{"formula": "TiTa2Ge6", "sg": "C222", "xc": "DFT (r2SCAN)", "maximum first-shell bond length around germanium [Å]": 2.910}
{"formula": "PtTiGe2", "sg": "Pmc2_1", "case": "+3% strain applied along the [010] axis", "xc": "DFT-PBEsol", "maximum first-shell bond length around germanium [Å]": 2.842, "mean transverse strain ε_trans [%]": -1.734}
{"formula": "Rh5Ge", "sg": "C2/m", "case": "pressurized to 6 GPa", "xc": "DFT (r2SCAN)", "maximum first-shell bond length around germanium [Å]": 2.689, "relative change in volume ΔV/V0 [%]": -2.188}
{"formula": "MoTiGe", "sg": "Pnma", "case": "-1% strain applied along the [010] axis", "xc": "DFT (r2SCAN)", "maximum first-shell bond length around germanium [Å]": 2.828, "mean transverse strain ε_trans [%]": 0.313}
{"formula": "SnGeSSe3", "sg": "P2_1/m", "case": "+4.5% biaxial strain parallel to (100)", "xc": "HSE06+D3", "maximum first-shell bond length around germanium [Å]": 2.614, "εzz (z normal to the (100) plane) [%]": -4.023}
{"formula": "NiPd3Ti2Ge3", "sg": "Amm2", "case": "+1.5% biaxial strain parallel to (001)", "xc": "DFT (r2SCAN)", "maximum first-shell bond length around germanium [Å]": 2.855, "εzz (z normal to the (001) plane) [%]": -1.421}
{"formula": "Y2CuGe6", "sg": "Amm2", "case": "+2% uniaxial strain along [010]", "xc": "DFT (r2SCAN)", "maximum first-shell bond length around germanium [Å]": 2.536, "mean transverse strain ε_trans [%]": -0.426}
{"formula": "SnSi6C3Ge4", "sg": "Cm", "case": "+1.5% strain applied along the [100] axis", "xc": "DFT-PBEsol", "maximum first-shell bond length around germanium [Å]": 2.771}
{"formula": "Ge6Se5Te", "sg": "C2/m", "case": "+1% uniaxial strain along [010]", "xc": "DFT (r2SCAN)", "maximum first-shell bond length around germanium [Å]": 3.167, "mean transverse strain ε_trans [%]": -0.338}
{"formula": "TaGeW2Si2", "sg": "Amm2", "case": "pressurized to 15 GPa", "xc": "DFT (r2SCAN)", "maximum first-shell bond length around germanium [Å]": 3.294, "relative change in volume ΔV/V0 [%]": -6.209}
{"formula": "orthorhombic Cu2GeSe3", "case": "+2.25% strain applied along the [010] axis", "xc": "DFT (r2SCAN)", "maximum first-shell bond length around germanium [Å]": 2.507, "mean transverse strain ε_trans [%]": -0.653}
{"formula": "Ag6Ge2O7", "sg": "P21", "case": "-1% uniaxial strain along [001]", "xc": "hybrid DFT (HSE06)", "maximum first-shell bond length around germanium [Å]": 1.795, "mean transverse strain ε_trans [%]": 0.384}
{"formula": "NiHfGe2", "sg": "Pmn2_1", "case": "-3% biaxial strain parallel to (100)", "xc": "DFT (r2SCAN)", "maximum first-shell bond length around germanium [Å]": 3.062, "εzz (z normal to the (100) plane) [%]": 2.240}
{"formula": "Si7GeSn6", "sg": "Imm2", "xc": "DFT (r2SCAN)", "maximum first-shell bond length around germanium [Å]": 2.619}
{"formula": "Ge2TeS3", "sg": "C2", "case": "-0.5% uniaxial strain along [010]", "xc": "hybrid DFT (HSE06)", "maximum first-shell bond length around germanium [Å]": 2.239}
{"formula": "CaGeO3 wollastonite", "sg": "P-1", "case": "+0.8% biaxial strain parallel to (001)", "xc": "DFT (r2SCAN)", "maximum first-shell bond length around germanium [Å]": 1.804, "εzz (z normal to the (001) plane) [%]": -0.624}
{"formula": "HT-PtTiGe", "sg": "Pnma", "xc": "DFT (r2SCAN)", "maximum first-shell bond length around germanium [Å]": 2.830}
{"formula": "Co4Al2Si3Ge", "sg": "Cm", "case": "at 15 GPa", "xc": "DFT (r2SCAN)", "maximum first-shell bond length around germanium [Å]": 2.744, "relative change in volume ΔV/V0 [%]": -6.627}
{"formula": "NbGe", "sg": "Immm", "case": "-1.5% strain applied along the [100] axis", "xc": "DFT (r2SCAN)", "maximum first-shell bond length around germanium [Å]": 2.732, "mean transverse strain ε_trans [%]": 0.314}
{"formula": "Ge2N2O", "sg": "Cmc21", "case": "-2% uniaxial strain along [010]", "xc": "DFT-PBEsol", "maximum first-shell bond length around germanium [Å]": 1.832, "mean transverse strain ε_trans [%]": 0.253}
{"formula": "FeB-type ZrGe", "case": "-2.25% biaxial strain parallel to (001)", "xc": "DFT (r2SCAN)", "maximum first-shell bond length around germanium [Å]": 3.016, "εzz (z normal to the (001) plane) [%]": 1.294}
{"formula": "VTaGe", "sg": "Imma", "case": "-0.8% strain applied along the [100] axis", "xc": "DFT (r2SCAN)", "maximum first-shell bond length around germanium [Å]": 2.947, "mean transverse strain ε_trans [%]": 0.224}
{"formula": "Pd2IrGe4", "sg": "P-1", "case": "+2% strain applied along the [001] axis", "xc": "DFT (r2SCAN)", "maximum first-shell bond length around germanium [Å]": 2.655, "mean transverse strain ε_trans [%]": -1.058}
{"formula": "Ge2Si7C", "sg": "Imm2", "xc": "DFT (r2SCAN)", "maximum first-shell bond length around germanium [Å]": 2.358}